DFT results

- Zn3Cd3SSe5 (P3m1): PET-OMat-S (machine-learned potential) single-crystal elastic constant C44 16.85 GPa, Poisson's ratio (Voigt–Reuss–Hill average) 0.329, polycrystalline longitudinal elastic wave velocity v$_{l}$ 3.829 km s⁻¹, transverse wave speed c$_{T}$ in a polycrystalline solid 1.933 km s⁻¹, θ$_{D}$^el 217.5 K
- SnSiNi$_{6}$Ge$_{4}$ (P6/mmm, #191): MACE-MPA-0 (machine-learned potential) single-crystal elastic constant C44 50.04 GPa, Poisson's ratio (Voigt–Reuss–Hill average) 0.292, polycrystalline longitudinal elastic wave velocity v$_{l}$ 5.433 km s⁻¹, transverse wave speed c$_{T}$ in a polycrystalline solid 2.945 km s⁻¹, θ$_{D}$^el 401.4 K
- CdScPdNi (F-43m): DFT-PBEsol single-crystal elastic constant C44 62.15 GPa, Poisson's ratio (Voigt–Reuss–Hill average) 0.409
- YLuLa2O6 (P-3m1): MACE-MPA-0 (machine-learned potential) single-crystal elastic constant C44 41.93 GPa, Poisson's ratio (Voigt–Reuss–Hill average) 0.369, polycrystalline longitudinal elastic wave velocity v$_{l}$ 4.979 km s⁻¹, transverse wave speed c$_{T}$ in a polycrystalline solid 2.266 km s⁻¹, θ$_{D}$^el 295.2 K
- antiperovskite Mn$_{4}$N (Pm$\bar{3}$m, #221): DFT-r2SCAN single-crystal elastic constant C44 67.13 GPa, maximum atom-resolved spin moment 3.968 μ_B, Poisson's ratio (Voigt–Reuss–Hill average) 0.295, polycrystalline longitudinal elastic wave velocity v$_{l}$ 5.478 km s⁻¹, transverse wave speed c$_{T}$ in a polycrystalline solid 2.952 km s⁻¹, θ$_{D}$^el 421.1 K; vs measured: ordered moment 0.9 μB (for Mn, face-centre Mn site, antiparallel to corner Mn)
- barium osmium nitride (Ba$_{2}$OsN$_{2}$) (I4/mmm, #139): PET-OMat-S (machine-learned potential) single-crystal elastic constant C44 14.98 GPa, Poisson's ratio (Voigt–Reuss–Hill average) 0.326, polycrystalline longitudinal elastic wave velocity v$_{l}$ 3.586 km s⁻¹, transverse wave speed c$_{T}$ in a polycrystalline solid 1.822 km s⁻¹, θ$_{D}$^el 212.0 K
- Pt-Au compound Pt$_{5}$Au (P$\bar{6}$2m, #189): SevenNet-l3i5 (machine-learned potential) single-crystal elastic constant C44 40.70 GPa, Poisson's ratio (Voigt–Reuss–Hill average) 0.388, polycrystalline longitudinal elastic wave velocity v$_{l}$ 3.617 km s⁻¹, transverse wave speed c$_{T}$ in a polycrystalline solid 1.547 km s⁻¹, θ$_{D}$^el 205.8 K
- ordered ZnS$_{0.5}$Se$_{0.25}$Te$_{0.25}$ (P3m1, #156): Stillinger-Weber (force field) single-crystal elastic constant C44 29.46 GPa, Poisson's ratio (Voigt–Reuss–Hill average) 0.332, polycrystalline longitudinal elastic wave velocity v$_{l}$ 5.498 km s⁻¹, transverse wave speed c$_{T}$ in a polycrystalline solid 2.758 km s⁻¹, θ$_{D}$^el 323.9 K
- Ti3Co2Au3 (P-62m): MACE-MPA-0 (machine-learned potential) single-crystal elastic constant C44 48.30 GPa, Poisson's ratio (Voigt–Reuss–Hill average) 0.343, polycrystalline longitudinal elastic wave velocity v$_{l}$ 4.408 km s⁻¹, transverse wave speed c$_{T}$ in a polycrystalline solid 2.156 km s⁻¹, θ$_{D}$^el 290.8 K
- cadmium zinc telluride (Cd$_{2}$ZnTe$_{3}$) (P3m1, #156): MACE-MPA-0 (machine-learned potential) single-crystal elastic constant C44 11.42 GPa, Poisson's ratio (Voigt–Reuss–Hill average) 0.335, polycrystalline longitudinal elastic wave velocity v$_{l}$ 3.178 km s⁻¹, transverse wave speed c$_{T}$ in a polycrystalline solid 1.582 km s⁻¹, θ$_{D}$^el 162.5 K
- barium zirconium phosphide (BaZrP$_{2}$) (R$\bar{3}$m, #166): PET-MAD-S 1.6 (machine-learned potential) single-crystal elastic constant C44 62.69 GPa, Poisson's ratio (Voigt–Reuss–Hill average) 0.218, polycrystalline longitudinal elastic wave velocity v$_{l}$ 5.400 km s⁻¹, transverse wave speed c$_{T}$ in a polycrystalline solid 3.242 km s⁻¹, θ$_{D}$^el 365.1 K
- HgZn7S6Se2 (P3m1): PET-OMat-S (machine-learned potential) single-crystal elastic constant C44 25.55 GPa, Poisson's ratio (Voigt–Reuss–Hill average) 0.298, polycrystalline longitudinal elastic wave velocity v$_{l}$ 4.569 km s⁻¹, transverse wave speed c$_{T}$ in a polycrystalline solid 2.452 km s⁻¹, θ$_{D}$^el 291.7 K
- yttrium manganese nickel germanide (YMnNiGe$_{2}$) (I$\bar{4}$m2, #119): PET-OMat-S (machine-learned potential) single-crystal elastic constant C44 56.85 GPa, Poisson's ratio (Voigt–Reuss–Hill average) 0.283, polycrystalline longitudinal elastic wave velocity v$_{l}$ 4.731 km s⁻¹, transverse wave speed c$_{T}$ in a polycrystalline solid 2.602 km s⁻¹, θ$_{D}$^el 336.8 K
- Sr$_{2}$TeI$_{2}$ (P$\bar{3}$m1, #164): PET-OMat-S+D3(BJ) (machine-learned potential) single-crystal elastic constant C44 8.47 GPa, Poisson's ratio (Voigt–Reuss–Hill average) 0.280
- Hf-Fe-Ga compound Hf$_{3}$Fe$_{4}$Ga (R$\bar{3}$m, #166): MACE-MPA-0 (machine-learned potential) single-crystal elastic constant C44 80.39 GPa, Poisson's ratio (Voigt–Reuss–Hill average) 0.266, polycrystalline longitudinal elastic wave velocity v$_{l}$ 4.768 km s⁻¹, transverse wave speed c$_{T}$ in a polycrystalline solid 2.693 km s⁻¹, θ$_{D}$^el 365.5 K
- Cd2SeO (P-4m2): PBEsol+U single-crystal elastic constant C44 14.16 GPa, Poisson's ratio (Voigt–Reuss–Hill average) 0.408, polycrystalline longitudinal elastic wave velocity v$_{l}$ 3.731 km s⁻¹, transverse wave speed c$_{T}$ in a polycrystalline solid 1.472 km s⁻¹, θ$_{D}$^el 179.8 K
- Mo-Ga compound MoGa$_{2}$ (P6$_{2}$22, #180): PET-OMAD-S (machine-learned potential) single-crystal elastic constant C44 33.94 GPa, Poisson's ratio (Voigt–Reuss–Hill average) 0.286, polycrystalline longitudinal elastic wave velocity v$_{l}$ 4.913 km s⁻¹, transverse wave speed c$_{T}$ in a polycrystalline solid 2.689 km s⁻¹, θ$_{D}$^el 344.7 K
- Pb$_{4}$MgSSe$_{4}$ (I4/m, #87): PET-OMAD-S (machine-learned potential) single-crystal elastic constant C44 12.61 GPa, Poisson's ratio (Voigt–Reuss–Hill average) 0.289, polycrystalline longitudinal elastic wave velocity v$_{l}$ 3.296 km s⁻¹, transverse wave speed c$_{T}$ in a polycrystalline solid 1.796 km s⁻¹, θ$_{D}$^el 200.3 K
- tin bismuth hafnium oxide (SnBi$_{2}$HfO$_{6}$) (R3, #146): DFT-r2SCAN single-crystal elastic constant C44 9.17 GPa
- ScNi3Ga2 (P63/mmc): PET-OMat-S (machine-learned potential) single-crystal elastic constant C44 52.61 GPa, Poisson's ratio (Voigt–Reuss–Hill average) 0.309, polycrystalline longitudinal elastic wave velocity v$_{l}$ 5.385 km s⁻¹, transverse wave speed c$_{T}$ in a polycrystalline solid 2.829 km s⁻¹, θ$_{D}$^el 393.3 K
- rubidium nickel chloride (Rb$_{2}$NiCl$_{5}$) (I4mm, #107): MACE-MPA-0 (machine-learned potential) single-crystal elastic constant C44 7.75 GPa, Poisson's ratio (Voigt–Reuss–Hill average) 0.264, polycrystalline longitudinal elastic wave velocity v$_{l}$ 2.865 km s⁻¹, transverse wave speed c$_{T}$ in a polycrystalline solid 1.622 km s⁻¹, θ$_{D}$^el 171.8 K
- Zr5GaSn2 (I4/mcm): PET-OMat-S (machine-learned potential) single-crystal elastic constant C44 28.39 GPa, Poisson's ratio (Voigt–Reuss–Hill average) 0.313, polycrystalline longitudinal elastic wave velocity v$_{l}$ 4.771 km s⁻¹, transverse wave speed c$_{T}$ in a polycrystalline solid 2.489 km s⁻¹, θ$_{D}$^el 297.3 K
- La-Fe-Sn compound LaFe$_{2}$Sn (P6$_{3}$/mmc, #194): DFT-r2SCAN (remark: doubtful) single-crystal elastic constant C44 23.05 GPa, local orbital moment on the most magnetic species 0.072 μ_B, Poisson's ratio (Voigt–Reuss–Hill average) 0.310, polycrystalline longitudinal elastic wave velocity v$_{l}$ 4.060 km s⁻¹, transverse wave speed c$_{T}$ in a polycrystalline solid 2.130 km s⁻¹, θ$_{D}$^el 252.5 K
- zirconium titanium silicide (Zr$_{2}$TiSi$_{2}$) (P4/mbm, #127): PET-OMAD-S (machine-learned potential) single-crystal elastic constant C44 99.23 GPa, Poisson's ratio (Voigt–Reuss–Hill average) 0.268, polycrystalline longitudinal elastic wave velocity v$_{l}$ 6.367 km s⁻¹, transverse wave speed c$_{T}$ in a polycrystalline solid 3.586 km s⁻¹, θ$_{D}$^el 459.8 K